With PBEsol + Boltzmann transport with a constant mean free path, we obtain for rutile PtO2 (relaxed using the r2SCAN functional) (remark: the same calculation in r2SCAN missed its lab check; it has a gap, or nearly one, in some functional, so may be no metal; the lattice has imaginary phonons at 295 K in one or more functionals) an apparent carrier conc. n_Hall at 295 K (from magnitude of avg. R_H) of 6.24 ×10²² cm⁻³ and a carrier Hall mobility normalised to a mean free path of 1 nm at 295 K of 0.599 cm² V⁻¹ s⁻¹.
Calculations on LuB12 [Fm-3m] (relaxed using the r2SCAN functional) with HSE06 + Boltzmann transport with a constant mean free path (remark: the same calculation in r2SCAN missed its lab check) yield an apparent carrier conc. n_Hall at 295 K (from magnitude of avg. R_H) of 1.34 ×10²² cm⁻³ and a carrier Hall mobility normalised to a mean free path of 1 nm at 295 K of 2.53 cm² V⁻¹ s⁻¹.
Calculations on rock-salt LuS [Fm-3m] (relaxed using the r2SCAN functional) with r2SCAN + Boltzmann transport with a constant mean free path (remark: this method missed its lab check) yield an apparent carrier conc. n_Hall at 295 K (from magnitude of avg. R_H) of 3.29 ×10²² cm⁻³ and a carrier Hall mobility normalised to a mean free path of 1 nm at 295 K of 2.03 cm² V⁻¹ s⁻¹.
Calculations on AlTa3C2 MAX phase (relaxed using the r2SCAN functional) with r2SCAN + spin-orbit coupling + Boltzmann transport with a constant mean free path (remark: the same calculation in r2SCAN missed its lab check) yield an apparent carrier conc. n_Hall at 295 K (from magnitude of avg. R_H) of 0.222 ×10²² cm⁻³ and a carrier Hall mobility normalised to a mean free path of 1 nm at 295 K of 2.40 cm² V⁻¹ s⁻¹.
With HSE06 + Boltzmann transport with a constant mean free path, we obtain for Hg2Ca [P6/mmm] (relaxed using the r2SCAN functional) (remark: the same calculation in r2SCAN missed its lab check) an apparent carrier conc. n_Hall at 295 K (from magnitude of avg. R_H) of 2.10 ×10²² cm⁻³ and a carrier Hall mobility normalised to a mean free path of 1 nm at 295 K of 1.94 cm² V⁻¹ s⁻¹.
Calculations on Sn5Ir6B2 [P-62m] (relaxed using the r2SCAN functional) with PBEsol + Boltzmann transport with a constant mean free path (remark: the same calculation in r2SCAN missed its lab check) yield an apparent carrier conc. n_Hall at 295 K (from magnitude of avg. R_H) of 5.69 ×10²² cm⁻³ and a carrier Hall mobility normalised to a mean free path of 1 nm at 295 K of 0.382 cm² V⁻¹ s⁻¹.
With PBEsol + Boltzmann transport with a constant mean free path, we obtain for Rh3Te4 [C2/m] (r2SCAN-relaxed structure, b < c < a) (remark: the same calculation in r2SCAN missed its lab check) an apparent carrier conc. n_Hall at 295 K (from magnitude of avg. R_H) of 1.62 ×10²² cm⁻³ and a carrier Hall mobility normalised to a mean free path of 1 nm at 295 K of 1.86 cm² V⁻¹ s⁻¹.
With r2SCAN + spin-orbit coupling + Boltzmann transport with a constant mean free path, we obtain for OsHfSi [Ima2] (r2SCAN-optimized geometry with lattice parameters c < a < b) (remark: the same calculation in r2SCAN missed its lab check; so anisotropic that a polycrystal's value can lie far from the mean) an apparent carrier conc. n_Hall at 295 K (from magnitude of avg. R_H) of 2.38 ×10²² cm⁻³ and a carrier Hall mobility normalised to a mean free path of 1 nm at 295 K of 0.772 cm² V⁻¹ s⁻¹.
Calculations on CaNiGa2 [Cmcm] (r2SCAN structure, axes a < c < b) with HSE06 + Boltzmann transport with a constant mean free path (remark: the same calculation in r2SCAN missed its lab check) yield an apparent carrier conc. n_Hall at 295 K (from magnitude of avg. R_H) of 13.0 ×10²² cm⁻³ and a carrier Hall mobility normalised to a mean free path of 1 nm at 295 K of 0.377 cm² V⁻¹ s⁻¹.
With HSE06 + Boltzmann transport with a constant mean free path, we obtain for Pb2P3O10 [Cm] (r2SCAN-optimized geometry with lattice parameters c < a < b) (remark: the same calculation in r2SCAN missed its lab check; so anisotropic that a polycrystal's value can lie far from the mean) an apparent carrier conc. n_Hall at 295 K (from magnitude of avg. R_H) of 2.35 ×10²² cm⁻³ and a carrier Hall mobility normalised to a mean free path of 1 nm at 295 K of 0.581 cm² V⁻¹ s⁻¹.
Calculations on Lu8Te [P-62m] (relaxed using the r2SCAN functional) with PBEsol + Boltzmann transport with a constant mean free path (remark: the same calculation in r2SCAN missed its lab check; so anisotropic that a polycrystal's value can lie far from the mean) yield an apparent carrier conc. n_Hall at 295 K (from magnitude of avg. R_H) of 2.30 ×10²² cm⁻³ and a carrier Hall mobility normalised to a mean free path of 1 nm at 295 K of 1.24 cm² V⁻¹ s⁻¹.
With LAK + Boltzmann transport with a constant mean free path, we obtain for Sc2BC2 [I4/mmm] (relaxed using the r2SCAN functional) (remark: the same calculation in r2SCAN missed its lab check) an apparent carrier conc. n_Hall at 295 K (from magnitude of avg. R_H) of 25.9 ×10²² cm⁻³ and a carrier Hall mobility normalised to a mean free path of 1 nm at 295 K of 0.152 cm² V⁻¹ s⁻¹.